Simulation summary

hexagonal molybdenum phosphide (MoP) (P-6m2, #187), (10-11)-oriented surface, WC-type structure, 16.8 Å slab, relaxed in the 1×1 cell, cut between atomic planes 1.75 Å apart, with Mo outermost on one side and P on the other, on the side cut with P outermost, for the P atom 2.16 Å below the outermost atom by r2SCAN (remark: r2SCAN probably overstates the clean faces' magnetism) -> z − z_bulk (z along the outward surface normal) 0.01 Å, displacement parallel to the surface from the ideal bulk site 0.00 Å, q_Bader -0.80 e, minimum P-Mo distance 2.39 Å, on-site magnetic moment m 0.02 μ_B
hexagonal cobalt (Co) (P6_3/mmc, #194), [0001]-oriented step edge on the (10-10) face, unreconstructed, terrace ending in a close pair of planes, one layer high, from the vicinal (2-1-10) surface with terraces 3.7 Å wide, lowest-energy edge termination in PBEsol, whose least coordinated atom is Co with 7 neighbours, mean over the Co atoms with 7 neighbours within 2.92 Å by PBEsol -> outward displacement from the bulk position normal to the vicinal surface -0.08 Å, mean bond strain with respect to the bulk crystal -2.2 %, centre of the occupied d band (εd − EF) -2.19 eV, on-site magnetic moment m 1.88 μ_B
cubic tungsten (W) (Im-3m, #229), [-111]-oriented step edge on the (211) face, unreconstructed, one layer high, from the vicinal (734) surface with terraces 15.6 Å wide, for the W atom with 10 neighbours within 3.28 Å by PBEsol -> outward displacement from the bulk position normal to the vicinal surface -0.09 Å, mean bond strain with respect to the bulk crystal -1.7 %, centre of the occupied d band (εd − EF) -2.50 eV
cubic nickel monoaluminide (NiAl) (Pm-3m, #221), kink in a ledge lying along [1-11] on the (110) surface plane, unreconstructed, from the vicinal (6 5 -2) surface with kinks 8.3 Å apart and terraces 7.7 Å wide, the sort of kink that has 0.5 fewer Al atoms than the crystal and its terraces would have, for the Ni atom with 12 neighbours within 2.98 Å by PBEsol -> outward displacement from the bulk position normal to the vicinal surface 0.02 Å, mean bond strain with respect to the bulk crystal -0.1 %, centre of the occupied d band (εd − EF) -2.10 eV
trigonal tin disulfide (SnS2) (P-3m1, #164), (10-10)-oriented surface, 1T polytype, 15.9 Å slab, relaxed in the 1×1 cell, cut between atomic planes 1.06 Å apart, with S outermost on both sides, for the outermost S atom by r2SCAN+rVV10 -> z − z_bulk (z along the outward surface normal) 0.27 Å, displacement parallel to the surface from the ideal bulk site 0.27 Å, q_Bader -0.77 e, minimum S-Sn distance 2.455 Å
tetragonal diplatinum silicide (Pt2Si) (I4/mmm, #139), (110)-oriented surface, 16.7 Å slab, relaxed in the 1×1 cell, cut between atomic planes 1.39 Å apart, with Pt outermost on one side and Si on the other, on the side cut with Si outermost, for the Pt atom 1.23 Å below the outermost atom by r2SCAN -> z − z_bulk (z along the outward surface normal) 0.04 Å, displacement parallel to the surface from the ideal bulk site 0.00 Å, q_Bader -0.97 e, minimum Pt-Si distance 2.382 Å
hexagonal ruthenium (Ru) (P6_3/mmc, #194), densely packed steps that alternate between A and B on the (0001) facet, unreconstructed, one layer high, from the vicinal (01-16) surface with terraces 7.0 Å wide, with two sorts of step in turn, for the Ru atom with 10 neighbours within 3.15 Å by PBEsol -> outward displacement from the bulk position normal to the vicinal surface 0.00 Å, mean bond strain with respect to the bulk crystal 0.0 %, centre of the occupied d band (εd − EF) -2.83 eV
orthorhombic disilicon dinitride oxide (Si2N2O) (Cmc2_1, #36), (110)-oriented surface, sinoite structure, axes c < b < a, 18.7 Å slab, relaxed in the 1×1 cell, cut between atomic planes 1.47 Å apart, with N outermost on both sides, for the Si atom 1.39 Å below the outermost atom by r2SCAN -> z − z_bulk (z along the outward surface normal) 0.04 Å, displacement parallel to the surface from the ideal bulk site 0.04 Å, q_Bader 3.15 e, minimum Si-O distance 1.656 Å
Ni (Fm-3m), open step along [11-2] on the (111) surface, unreconstructed, one layer high, from the vicinal (354) surface with terraces 9.8 Å wide, for the Ni atom with 6 neighbours within 2.94 Å by PBEsol -> outward displacement from the bulk position normal to the vicinal surface -0.13 Å, mean bond strain with respect to the bulk crystal -2.7 %, centre of the occupied d band (εd − EF) -1.62 eV, on-site magnetic moment m 0.77 μ_B
cubic gallium arsenide (GaAs) (F-43m, #216), (111)-oriented surface, 19.6 Å slab, relaxed in the 1×1 cell, cut between atomic planes 2.46 Å apart, with Ga outermost on one side and As on the other, on the side cut with As outermost, for the outermost As atom by r2SCAN (remark: may depend on the slab's thickness) -> z − z_bulk (z along the outward surface normal) -0.02 Å, displacement parallel to the surface from the ideal bulk site 0.00 Å, q_Bader -0.57 e, minimum As-Ga distance 2.434 Å, on-site magnetic moment m 0.29 μ_B
tetragonal dititanium nitride (Ti2N) (P4_2/mnm, #136), (101)-oriented surface, anti-rutile-type structure, 15.5 Å slab, relaxed in the 1×1 cell, cut between atomic planes 1.05 Å apart, with Ti outermost on both sides, for the Ti atom 1.31 Å below the outermost atom by r2SCAN (remark: r2SCAN probably overstates the clean faces' magnetism) -> z − z_bulk (z along the outward surface normal) 0.03 Å, displacement parallel to the surface from the ideal bulk site 0.06 Å, q_Bader 1.12 e, minimum Ti-N distance 2.034 Å, on-site magnetic moment m 0.15 μ_B
NiSi2, open step along [11-2] on the (111) surface, fluorite structure, unreconstructed, terrace ending in a whole Si-Ni-Si layer, one layer high, from the vicinal (375) surface with terraces 9.5 Å wide, third lowest-energy edge termination in PBEsol at midway chemical potentials, whose least coordinated atom is Ni with 4 neighbours, with 1 fewer Si atom per period than the crystal and its terraces would have, mean over the Si atoms with 6 neighbours within 2.80 Å by PBEsol -> outward displacement from the bulk position normal to the vicinal surface -0.13 Å, mean bond strain with respect to the bulk crystal -1.9 %
monoclinic gallium oxide (Ga2O3) (C2/m, #12), (111)-oriented surface, β-gallia-type structure, axes b < c < a, β = 104°, 17.9 Å slab, relaxed in the 1×1 cell, cut between atomic planes 1.16 Å apart, with O outermost on both sides, on one of the slab's two faces, for the O atom 0.15 Å below the outermost atom by r2SCAN (remark: a lower structure may be missing) -> z − z_bulk (z along the outward surface normal) -0.02 Å, displacement parallel to the surface from the ideal bulk site 0.06 Å, q_Bader -1.23 e, minimum O-Ga distance 1.781 Å
hexagonal titanium disilicide (TiSi2) (P6_222, #180), (0001)-oriented surface, C40 structure, 19.7 Å slab, relaxed in the 1×1 cell, cut between atomic planes 2.19 Å apart, with Ti and Si outermost on both sides, for the outermost Ti atom by r2SCAN -> z − z_bulk (z along the outward surface normal) 0.02 Å, displacement parallel to the surface from the ideal bulk site 0.00 Å, q_Bader 1.21 e, minimum Ti-Si distance 2.608 Å
cubic boron nitride (BN) (F-43m, #216), (100)-oriented surface, 18.0 Å slab, relaxed in the 1×1 cell, cut between atomic planes 0.90 Å apart, with B outermost on one side and N on the other, on the side cut with B outermost, for the N atom 0.85 Å below the outermost atom by r2SCAN (remark: may depend on the slab's thickness) -> z − z_bulk (z along the outward surface normal) 0.01 Å, displacement parallel to the surface from the ideal bulk site 0.00 Å, q_Bader -2.36 e, minimum N-B distance 1.531 Å, on-site magnetic moment m 0.03 μ_B
cubic iron monoaluminide (FeAl) (Pm-3m, #221), (211)-oriented surface, 16.2 Å slab, relaxed in the 1×1 cell, a cut that shares one atomic plane's atoms between the two sides, with Al outermost on one side and Fe on the other, on the side cut with Fe outermost, for the Al atom 1.87 Å below the outermost atom by r2SCAN (remark: a lower, probably false magnetic state was set aside) -> z − z_bulk (z along the outward surface normal) -0.01 Å, displacement parallel to the surface from the ideal bulk site 0.07 Å, q_Bader 1.93 e, minimum Al-Fe distance 2.414 Å
cubic AlIr (111) (Pm-3m, #221), 15.5 Å slab, relaxed in the 1×1 cell, cut between atomic planes 0.86 Å apart, with Al outermost on one side and Ir on the other, on the side cut with Ir outermost, for the Ir atom 1.56 Å below the outermost atom by r2SCAN (remark: r2SCAN probably overstates the clean faces' magnetism) -> z − z_bulk (z along the outward surface normal) -0.05 Å, displacement parallel to the surface from the ideal bulk site 0.00 Å, q_Bader -1.69 e, minimum Ir-Al distance 2.514 Å
cubic ZnCu (111) (Pm-3m, #221), 16.9 Å slab, relaxed in the 1×1 cell, cut between atomic planes 0.84 Å apart, with Zn outermost on one side and Cu on the other, on the side cut with Zn outermost, for the Cu atom 2.43 Å below the outermost atom by r2SCAN (remark: may depend on the slab's thickness) -> z − z_bulk (z along the outward surface normal) -0.10 Å, displacement parallel to the surface from the ideal bulk site 0.00 Å, q_Bader -0.15 e, minimum Cu-Zn distance 2.433 Å
CuPd (Pm-3m), (111) surface, 15.5 Å slab, relaxed in the 1×1 cell, cut between atomic planes 0.86 Å apart, with Cu outermost on one side and Pd on the other, on the side cut with Pd outermost, for the Cu atom 2.48 Å below the outermost atom by r2SCAN -> z − z_bulk (z along the outward surface normal) -0.03 Å, displacement parallel to the surface from the ideal bulk site 0.00 Å, q_Bader 0.27 e, minimum Cu-Pd distance 2.48 Å
hexagonal Al3Ir (10-10) (P6_3/mmc, #194), Na3As-type structure, 18.5 Å slab, relaxed in the 1×1 cell, a cut that shares one atomic plane's atoms between the two sides, with Al outermost on both sides, for the Ir atom 1.20 Å below the outermost atom by r2SCAN -> z − z_bulk (z along the outward surface normal) -0.03 Å, displacement parallel to the surface from the ideal bulk site 0.00 Å, q_Bader -4.98 e, minimum Ir-Al distance 2.42 Å